Calculated properties

According to r²SCAN+rVV10, Sn substituting for Al (site 6 of 6) in Al6PAsSb4 (P1) (1 in 24) (remark: doubtful) has a substitutional energy of 1.61 eV.

At the HSE06 level, the v_Rb (q = 0) defect in PtKRbTe2 (Imm2) (periodic cell with 40 atoms) (remark: doubtful) shows a total spin magnetic moment of the cell of 1 Bohr magnetons.

At the r²SCAN+SOC level, AlCu2Ta (P4/mmm) shows a ΔEf of -0.12 eV/atom.

At the PBEsol level, a (10-11) film of Rb2HfCl6 (about 12 Å thick ({111} on the underlying cubic axes), with Cs for the outermost Rb) shows an E_vac − E_CBM of 2.53 eV.

According to PET-OMAD-S (machine-learned potential), the v_Ge (q = 0) defect (site 1 of 4) in Sn3Ge4SeTe6 (Cm) (relative to the pure elements, supercell of 42 atoms) (remark: doubtful) has a formation energy E_f of 0.14 eV.

At the LDA level, the (001) surface of TiSnS4 (P21/c) (6.1 Å film) shows a surface energy per unit area of 0.07 J m⁻².

According to PBEsol, Ag2SiSe3 (Cmc2_1) has a me* of 0.09 m₀.

According to HSE06, the (101) Ag3Pt2 surface (I4/mmm) (8.3 Å thick film) has a calculated energy gap of 0.00 eV.

According to PBEsol+D3(BJ), the (110) ordered HgS0.5Te0.5 surface (I-42d) (8.8 Å thick film) has an ionisation energy of 5.22 eV.

According to r2SCAN, Zn3Fe (I4/mmm) has a mean density of states in a window of roughly ±0.4 eV centred on EF of 0.490 states/eV per atom, a spin polarization around the Fermi energy of -46.30 % and a largest on-site spin moment of 2.516 Bohr magnetons.

According to r²SCAN+rVV10, TiPdGe (P-6m2) has a calculated energy gap of 0.00 eV.

At the r²SCAN+rVV10 level, the Se_Cu defect in spinel GeCu2O4 (I4_1/amd) (substituted fraction x = 1/8) (remark: not the ground state) shows a total spin magnetic moment of the cell of 7 Bohr magnetons and a largest on-site spin moment of 0.695 Bohr magnetons.

At the HSE06 level, KTlO2 (R-3m) shows a calculated Eg (direct) of 2.222 eV.

According to r2SCAN, the (11-20) surface of CsRb4I5 (R-3m) (10.4 Å film) has an E_vac − E_CBM of 1.36 eV.

At the HSE06 level, the (110) surface of Hf4NbC2N3 (I4mm) (6.8 Å film) shows an E_vac − EF of 2.43 eV.

According to r²SCAN+D3(BJ), a sheet of Hf2Ti2SnS10 (C2/m) (2 layers) has a hole conductivity effective mass (directional harmonic mean) of 0.335 m₀.

According to LDA (VWN), Pd2NiSi4 (C2/m) has a mean density of states in a window of roughly ±0.4 eV centred on EF of 0.320 states/eV per atom.

At the GAM level, TiCsSeS2 (P-1) shows a calculated Eg (direct) of 0.889 eV.

According to PBEsol, the v_Ta (q = 0) defect (site 2 of 3) in MoTa3 (Pmma) (periodic cell with 32 atoms) has a mean density of states in a window of roughly ±0.4 eV centred on EF of 0.949 states/eV per atom.

According to r2SCAN, the (11-20) Al3Ni2CoRu2 surface (R3m) (4.1 Å thick film) has a mean nearest-neighbor separation of 2.451 Å, a film thickness (nucleus to nucleus) of 2.253 Å and a shortest interatomic contact of 2.391 Å.

According to MACE-MPA-0 (machine-learned potential), a neutral N vacancy (next to 3 Al and 1 In) in Sc3In2Al3N8 (P3m1) (48-atom cell, from the pure elements) has a formation energy E_f of 3.25 eV.

According to MACE-MPA-0 (machine-learned potential), V7TiO16 (P1) has a transverse acoustic velocity vT in polycrystalline form of 3.833 km s⁻¹ and a Debye temperature from elastic constants of 577.9 K.

At the PBEsol level, the (100) Ni4La2P3 surface (I-4m2) (3.9 Å thick film) shows a mean density of states in a window of roughly ±0.2 eV centred on EF of 1.036 states/eV per atom.

At the PBEsol level, Cr5Re (P-1) shows a cell volume per atom of 11.8 Å3/atom.